Calculated properties

Compound	Case	Method	Remark	Result
the gas-phase ligand exchange MoCl5 + Al(N(CH3)2)3 → Mo(N(CH3)2)Cl4 + Al(N(CH3)2)2Cl	-	ωB97M-V//ωB97X-D3(BJ)	not checked against measurements	enthalpy change of the reaction at 298 K -124.3 kJ mol⁻¹; reaction Gibbs energy Δ_rG at 100 °C and 1 bar -134.4 kJ mol⁻¹; reaction Gibbs energy Δ_rG at 200 °C and 1 bar -136.5 kJ mol⁻¹; reaction Gibbs energy Δ_rG at 300 °C and 1 bar -138.5 kJ mol⁻¹; reaction Gibbs energy Δ_rG at 400 °C and 1 bar -140.5 kJ mol⁻¹
a-SiO2 (4.1 OH/nm²)	band of the bend of OH bonded to Si (the highest in wavenumber of 3 such; one mode per cell) at the reacting site before the step O-H* + (O)2Hf(C5H5)(NMe2)* → (O)3Hf(C5H5)* + HNMe2 (earlier: HfCp(NMe2)3 binds at O-H and loses NMe2 as HNMe2, then the grafted group loses NMe2 as HNMe2 to another O-H), 1.5 nm² cell	r²SCAN+rVV10	not checked against measurements; one small patch, and a learned potential made the glass	per-cell infrared absorption intensity for light polarized normal to the surface 27 km/mol
bare (-111) surface of monoclinic ZrO2	O atom (bonded to C and Si) of intact adsorbed Si(OEt)4, coverage 0.75 per nm²	HSE06 ΔSCF on r²SCAN+rVV10 geometries	its lab check passed, but had no case like this	O 1s core-level binding energy (CLBE, from the surface's pre-adsorption vacuum level, aligned to one measured peak) 537.15 eV; O 1s core-level shift with respect to the substrate line 1.97 eV
CH3O/Ir(100)	1.19 nm² cell	r²SCAN+rVV10//rev-vdW-DF2	-	ΔE_f per adsorbate at θ = 8.4 nm⁻² (ref. CH4(g), H2O(g), H2(g)) 0.85 eV; ΔE_f per adsorbate at θ = 10.1 nm⁻² (ref. CH4(g), H2O(g), H2(g)) 1.07 eV